DFT results

formula & symmetry & case & method & result \\
\hline
TaPt & Cmcm & (110) surface, 10.8 Å film & DFT-r2SCAN & DOS near E$_F$ (about ±0.2 eV) 0.858 states/eV per atom \\
HfTi2N2 & Immm & (100) surface, 6.2 Å film & DFT-PBEsol & DOS near E$_F$ (about ±0.2 eV) 0.750 states/eV per atom \\
K2MgCoH6 & P-3m1 & (11-20) surface, 8.6 Å film & r2SCAN+rVV10 & DOS near E$_F$ (about ±0.2 eV) 0.331 states/eV per atom \\
Co3PdNi & Cmcm & - & LDA (VWN) & DOS near E$_F$ (about ±0.2 eV) 0.916 states/eV per atom; spin polarisation of the electronic states near the Fermi level -65.04 %; maximum site-projected spin moment 1.766 μ_B \\
Ag$_2$Ba$_2$Ca$_3$ & C2/m & (110) facet, 12.6 Å film & DFT (LDA) & DOS near E$_F$ (about ±0.2 eV) 0.966 states/eV per atom \\
CZr$_2$ & R-3m & (11-20) facet, 6.6 Å film & DFT-r2SCAN & DOS near E$_F$ (about ±0.2 eV) 0.886 states/eV per atom \\
HfCrP & - & (001) film, about 8 Å thick, with Zr for the outermost Hf & HISS & DOS near E$_F$ (about ±0.2 eV) 0.195 states/eV per atom \\
La3Pt2NiIn3 & P-62m & (10-10) surface, 6.6 Å film & HISS & DOS near E$_F$ (about ±0.2 eV) 0.480 states/eV per atom \\